At the r2SCAN meta-GGA level, W2MoB2 (P4/mbm) shows an intrinsic resistivity at 300 K of 20.1 μΩ-cm.